Pt2NiCuAl2 (space group R3m), neutral Al vacancy (site 1 of 2), 24-atom cell, from the pure elements
functional: r2SCAN+SOC
remark: doubtful: it includes the strain energy of another functional's geometry
defect formation energy: 3.06 eV

In4Ga3P3As4 (space group Cm), neutral Ga-on-As antisite (site 1 of 4), 42-atom cell, from the pure elements
functional: WC
remark: doubtful: it includes the strain energy of another functional's geometry
defect formation energy: 1.81 eV

PbSnS2 (space group R-3m), neutral Pb-on-S antisite (next to 6 Pb), 32-atom cell, from the pure elements
functional: r²SCAN
defect formation energy: 3.29 eV

tetragonal HfSc4Mg3 (space group P4/mmm, tetragonal), neutral scandium on the magnesium site (ScMg) (site 1 of 2), 32-atom cell, from the pure elements
functional: PBEsol
defect formation energy: 0.31 eV

InGa6P7 (space group R3), neutral Ga vacancy (site 2 of 2), 28-atom cell, from the pure elements
functional: PBEsol
remark: doubtful
defect formation energy: 4.36 eV

orthorhombic In2ScS4 (space group Imma, orthorhombic), neutral indium vacancy defect (VIn) (4-fold site), 28-atom cell, from the pure elements
functional: rMS-RPBEl
remark: doubtful: it includes the strain energy of another functional's geometry
defect formation energy: -1.30 eV

trigonal Zn2CdS2Te (space group P3m1, trigonal), neutral zinc on the cadmium site (ZnCd), 24-atom cell, from the pure elements
functional: vdW-DF3-opt2
remark: doubtful: it includes the strain energy of another functional's geometry
defect formation energy: -0.28 eV

monoclinic Ga7As3Sb4 (space group Cm, monoclinic), neutral arsenic vacancy defect (VAs) (site 2 of 3), 42-atom cell, from the pure elements
functional: r²SCAN
remark: doubtful: a label or description may not fit the structure that was computed
defect formation energy: 2.98 eV